DFT results

crystal & symmetry & case & functional & result \\
\hline
Sb8Se5S7 & Pm & - & PBE+D3(BJ) & unit-cell parameter a 11.04 Å; lattice parameter b 3.897 Å; cell length c 11.48 Å; mass density 5.357 g/cm³; mean nearest-neighbour distance 2.587 Å; β (conventional cell) 90.45 deg \\
Cs$_3$CuO & P6$_3$/mmc & fluorine substituting for oxygen, 1 in 6 & DFT (PBEsol) & unit-cell parameter a 7.811 Å; cell length c 6.921 Å; ⟨d⟩ from the doped site to its 6 NNs 2.885 Å; relative change in volume per atom 0.421 % \\
MgZnO$_2$ & P3m1 & - & DFT (PBEsol) & unit-cell parameter a 3.267 Å; cell length c 5.131 Å; mass density 4.260 g/cm³; mean nearest-neighbour distance 1.973 Å; average bond length from Mg to its 4 closest atoms 1.971 Å \\
rutile-type ZrO$_2$ & - & nitrogen substituting for oxygen, 1 in 16 & r2SCAN meta-GGA & unit-cell parameter a 4.886 Å; cell length c 3.264 Å; ⟨d⟩ from the doped site to its 3 NNs 2.170 Å; relative change in volume per atom 0.933 % \\
ZrNbN$_2$ & P$\bar{3}$m1 & carbon substituting for nitrogen (next to 6 Nb), 1 in 16 & DFT (PBE) & unit-cell parameter a 3.090 Å; cell length c 11.04 Å; ⟨d⟩ from the doped site to its 6 NNs 2.240 Å; relative change in volume per atom 0.238 % \\
YInN$_2$ & P4/mmm & - & DFT (PBE) & unit-cell parameter a 3.409 Å; cell length c 4.823 Å; mass density 6.865 g/cm³; mean nearest-neighbour distance 2.411 Å; shortest interatomic distance 2.411 Å \\
Ga$_5$AlP$_2$As$_4$ & R3 & - & DFT (PBEsol) & unit-cell parameter a 6.822 Å; cell length c 19.48 Å \\
PdNiGe2 & P21/m & - & DFT (PBEsol) & unit-cell parameter a 5.559 Å; lattice parameter b 3.484 Å; cell length c 5.984 Å; mass density 8.894 g/cm³; mean nearest-neighbour distance 2.387 Å; β (conventional cell) 90.33 deg \\